Simulation summary

formula & symmetry & case & method & remark & result & experiment \\
\hline
tetragonal ScBN2 & #123 & - & LDA & - & lowest ω_opt(Γ) (< 0 if imaginary) -752.5 cm-1 & - \\
monoclinic TaSi5C2Ge4 & #6 & - & PET-MAD-S 1.6 (machine-learned potential) & - & compression modulus 101 GPa & - \\
Ca3NSb & Pm-3m & on the lattice of Ca3NBi & GLLB-SC & - & hole conductivity effective mass (directional harmonic mean) 0.243 m_0 & - \\
orthorhombic La3NbO7 & #63 & ε_[100] = -1.5%, uniaxial & PBE & doubtful & average electron effective mass 1.34 m_0 & - \\
monoclinic Ge2Sc2Se2Te3 & #8 & - & PBE & - & calculated lowest direct bandgap 0.895 eV & - \\
orthorhombic Cs3Cl2Br & #71 & ε_[100] = -2.4%, uniaxial & vdW-DF-cx & - & calculated electronic band gap 4.72 eV & - \\
CaAu5 & P6/mmm & - & MACE-MPA-0 (machine-learned potential) & - & average volume per atom 21.4 Å3/atom & - \\
tetragonal Al3As2Sb & #119 & ε_[001] = +0.75%, uniaxial & r2SCAN & - & mean strain normal to the load axis -0.237 % & - \\
gallium phosphide (GaP) & - & in the GaAs lattice & HSE06+D3(BJ) & - & calculated lowest direct bandgap 1.440 eV & unstrained GaP (zincblende, F-43m): smallest direct gap = 2.78 eV (300 K) \\
rhombohedral K4CdP2 & #166 & +1.6% [11-20] uniaxial strain, lateral dimensions fixed & PBEsol & doubtful & average electronic part of the relative permittivity 4.985; directionally averaged long-wavelength refractive index 2.233 & - \\
cubic YTiFe4 & #216 & in the YHfFe4 lattice & PBEsol & doubtful & density of states within about 0.2 eV of the Fermi energy 0.734 states/eV per atom; spin polarization around the Fermi energy 11.14 %; largest atomic spin magnetic moment 1.948 μB & - \\
InSbSe2Te & R3m & - & PBE+D3(BJ) & without LO-TO splitting & ω_max(Γ) 186 cm-1 & - \\